Simulation summary

In the lab, CdS (F-43m) shows a band gap of 2.42 eV (sphalerite, 298 K). With G0W0 with spin-orbit coupling, we obtain for zinc-blende CdS in F-43m a theoretical band gap of 2.31 eV.
With HSE06 hybrid DFT, we obtain for In2Se2S in I41md a theoretical band gap of 2.35 eV.
Calculations on Ca₃Lu₂O₆ in C2/m with HSE06 hybrid DFT yield a theoretical band gap of 5.63 eV.
In experiments on NiCo2S4 (Fd-3m), the band gap is 0 eV (spinel, metallic, no gap). Calculations on thiospinel NiCo₂S₄ with HSE06 hybrid DFT yield a theoretical band gap of 0.00 eV.
Calculations on AgNpO₄ in Pbcm with r2SCAN meta-GGA yield a theoretical band gap of 0.82 eV.
With HSE06 hybrid DFT, we obtain for Hf₂GaAs₃ in P4̄m2 a theoretical band gap of 0.00 eV.
Calculations on TmCuO2 in Pnnm with HSE06 hybrid DFT (remark: 4f levels left out) yield a theoretical band gap of 3.35 eV.
With HSE06 hybrid DFT, we obtain for ordered BiSe₀.₅S₁.₅ in Cmc2₁ a theoretical band gap of 1.65 eV.
With HSE06 hybrid DFT, we obtain for NiSnF6 in R-3 a theoretical band gap of 5.36 eV.
With r2SCAN+rVV10, we obtain for RbLi₂Bi₂SbTe₃Se₃ in C2/m a theoretical band gap of 1.21 eV.
Calculations on Ti₈NiPt₈Ge₈ in F4̄3m with r2SCAN meta-GGA yield a theoretical band gap of 0.32 eV.
Calculations on Sn₁₆OTe₁₅ in Im3̄m with HSEsol yield a theoretical band gap of 0.00 eV.
Calculations on PrIr2B2 in Fddd with r2SCAN meta-GGA (remark: 4f levels left out) yield a theoretical band gap of 0.00 eV.
Calculations on Y₂Se₃ in C2/m with HSE06 hybrid DFT yield a theoretical band gap of 2.05 eV.
With r2SCAN meta-GGA, we obtain for K₈OsTa₇O₂₃N in P4mm a theoretical band gap of 0.71 eV.
With HSE06 hybrid DFT, we obtain for Ba4Mo3O12(SeO3) in P1 a theoretical band gap of 4.53 eV.
Measurements on AlAs (F-43m) find a band gap of 2.17 eV (298 K). Calculations on zinc blende AlAs with HSE06 hybrid DFT yield a theoretical band gap of 2.10 eV.
Calculations on Ra₂Pa₂O₇ in Fd3̄m with HSE06 hybrid DFT yield a theoretical band gap of 2.46 eV.
With r2SCAN meta-GGA, we obtain for Tb₁₅P₁₄ in I4/m (remark: 4f levels left out) a theoretical band gap of 0.00 eV.
Calculations on Sr₂Zr₂V₂O₁₁ in R32 with HSE06 hybrid DFT yield a theoretical band gap of 4.30 eV.
With DD-r2SCANH with spin-orbit coupling, we obtain for YCu₂ScS₄ in P2/m a theoretical band gap of 2.14 eV.
Calculations on InAl2Sb3 in Cmc21 with DD-r2SCANH with spin-orbit coupling yield a theoretical band gap of 1.18 eV.
Calculations on Tm₂BeO₄ in Pnma with HSE06 hybrid DFT (remark: 4f levels left out) yield a theoretical band gap of 5.81 eV.
Calculations on Pb2Ta2O7 in Cmc21 with HSE06 hybrid DFT yield a theoretical band gap of 3.94 eV.